Task: estimate the rev-vdW-DF2 result for CH2CHCHCH2-covered Ir(111) (supercell area of 1.03 nm²) (remark: a forced packing, past saturation).
Answer: work function Φ at 4.8 nm⁻² 4.16 eV and adsorbate Bader charge, averaged over the adlayer, at 4.8 adsorbates/nm² -0.31 e

Task: estimate the rev-vdW-DF2 result for molybdenum adatoms on the (110) face of molybdenum (supercell area of 1.12 nm²) (remark: lies above a mixture of thinner and denser layers in rev-vdW-DF2).
Answer: work function Φ at 8.9 nm⁻² 4.33 eV, adsorbate Bader charge, averaged over the adlayer, at 8.9 adsorbates/nm² -0.08 e, work function Φ at 10.7 nm⁻² 4.49 eV, adsorbate Bader charge, averaged over the adlayer, at 10.7 adsorbates/nm² -0.08 e, work function Φ at 12.5 nm⁻² 4.59 eV and adsorbate Bader charge, averaged over the adlayer, at 12.5 adsorbates/nm² -0.08 e

Q: What does r²SCAN+rVV10 give for an inhibitor layer of ethanol (bound by EtOH → C2H5O* + ½ H2) on Ru(0001) (clean surface) (1.57 nm² supercell, coverage of 0.6 molecules/nm²)?
A: The Φ is 4.68 eV.

Q: What does r²SCAN+rVV10 give for a full inhibitor layer of 1,2,4-triazole (bound by triazole → C2H2N3* + ½ H2) on TiN(100) (clean surface) (1.78 nm² supercell, coverage of 5.6 molecules/nm²)?
A: The Φ is 6.15 eV.

Q: What does rev-vdW-DF2 give for an adlayer of TiCp on Si-terminated C49-TiSi2(021) (axes a < c < b) (supercell area of 1.36 nm²)?
A: The work function Φ at 2.9 nm⁻² is 4.19 eV and the adsorbate Bader charge, averaged over the adlayer, at 2.9 adsorbates/nm² is 0.71 e.

Task: estimate the rev-vdW-DF2 result for an adlayer of NiCp on Al/Ni-terminated NiAl(110) (supercell area of 1.64 nm²).
Answer: work function Φ at 2.4 nm⁻² 4.28 eV, adsorbate Bader charge, averaged over the adlayer, at 2.4 adsorbates/nm² -0.63 e, work function Φ at 3.0 nm⁻² 4.28 eV, adsorbate Bader charge, averaged over the adlayer, at 3.0 adsorbates/nm² -0.59 e, work function Φ at 3.7 nm⁻² 4.22 eV and adsorbate Bader charge, averaged over the adlayer, at 3.7 adsorbates/nm² -0.60 e

Task: estimate the rev-vdW-DF2//r²SCAN+rVV10 result for initially unpassivated platinum (110) surface with chlorine adsorbed to an areal density of 13.8 atoms/nm² (0.87 nm² supercell) (remark: a rebuilt layer, which a real surface needn't reach; its electronic state is in doubt; r2SCAN+rVV10 missed its lab check on level shifts; r2SCAN+rVV10's magnetism here may be an artefact).
Answer: Φ 7.29 eV and ΔWF vs. unmodified surface 1.72 eV

Q: What does RPBE//r²SCAN+rVV10 give for initially unpassivated aluminum (110) surface with bromine adsorbed to an areal density of 2.2 atoms/nm² (0.90 nm² supercell) (remark: r2SCAN+rVV10 missed its lab check on level shifts)?
A: The Φ is 4.87 eV and the ΔWF vs. unmodified surface is 0.85 eV.

Q: What does r²SCAN+rVV10 give for initially bare Cu(111), after adsorbing 13.7 I per nm² (0.66 nm² cell) (remark: a rebuilt layer, which a real surface needn't reach; r2SCAN+rVV10's magnetism here may be an artefact; this method missed its lab check on level shifts)?
A: The Φ is 5.86 eV and the ΔWF vs. unmodified surface is 0.92 eV.

Task: estimate the r²SCAN+rVV10 result for Na adatom on free-standing DV-graphene (adsorbed state, 70-atom supercell of the sheet).
Answer: work function of the atom-bearing side 3.68 eV

Q: What does r²SCAN+rVV10 give for a full inhibitor layer of butanal (bound by butanal → C4H7O* + ½ H2) on W(110) (clean surface) (1.48 nm² supercell, coverage of 4.0 molecules/nm²)?
A: The Φ is 3.83 eV.

Q: What does rev-vdW-DF2 give for a hexagonal MoSi2(10-11) slab with a layer of F adatoms on its Si-terminated surface (supercell area of 1.07 nm²) (remark: the surface itself rearranges)?
A: The work function Φ at 3.7 nm⁻² is 5.46 eV, the adsorbate Bader charge, averaged over the adlayer, at 3.7 adsorbates/nm² is -0.86 e, the work function Φ at 7.5 nm⁻² is 5.91 eV, the adsorbate Bader charge, averaged over the adlayer, at 7.5 adsorbates/nm² is -0.85 e, the work function Φ at 11.2 nm⁻² is 6.52 eV and the adsorbate Bader charge, averaged over the adlayer, at 11.2 adsorbates/nm² is -0.85 e.

Task: estimate the rev-vdW-DF2 result for an adlayer of iPr-amd on Co/Si-terminated CoSi(100) (1.56 nm² cell, iPr-amd: N,N'-diisopropylacetamidinate).
Answer: work function Φ at 0.6 nm⁻² 3.95 eV, adsorbate Bader charge, averaged over the adlayer, at 0.6 adsorbates/nm² -0.67 e, work function Φ at 1.3 nm⁻² 3.44 eV, adsorbate Bader charge, averaged over the adlayer, at 1.3 adsorbates/nm² -0.70 e, work function Φ at 1.9 nm⁻² 3.09 eV and adsorbate Bader charge, averaged over the adlayer, at 1.9 adsorbates/nm² -0.73 e

Task: estimate the rev-vdW-DF2 result for layer of H adatoms on the (0001) surface of Ti5Si3 with mixed Si-Ti termination (supercell area of 1.44 nm²) (remark: lies above a mixture of thinner and denser layers in rev-vdW-DF2; the program warned about an electronic state).
Answer: work function Φ at 10.4 nm⁻² 4.33 eV, adsorbate Bader charge, averaged over the adlayer, at 10.4 adsorbates/nm² -0.62 e, work function Φ at 16.7 nm⁻² 4.54 eV and adsorbate Bader charge, averaged over the adlayer, at 16.7 adsorbates/nm² -0.60 e

Task: estimate the RPBE on rescaled r²SCAN geometries result for a suspended (100)-oriented film, 2.99 nm in thickness, of columbium (space group Im-3m) (18 ML thick) (remark: this method missed its lab check on elements' work functions).
Answer: work function Φ 3.38 eV

Q: What does r²SCAN+rVV10 give for a clean Ni(111) slab (0.62 nm² supercell)?
A: The Φ is 4.94 eV.

Q: What does rev-vdW-DF2 give for an adlayer of PF3 on Rh(111) (1.01 nm² cell) (remark: a forced packing, past saturation)?
A: The work function Φ at 7.0 nm⁻² is 5.69 eV and the adsorbate Bader charge, averaged over the adlayer, at 7.0 adsorbates/nm² is 0.07 e.

Q: What does PBEsol on rescaled r²SCAN geometries give for a free-standing 1.31 nm diameter [111] nanowire of Au (space group Fm-3m) (55 atoms per repeat) (remark: this method missed its lab check on elements' work functions)?
A: The work function Φ is 5.19 eV.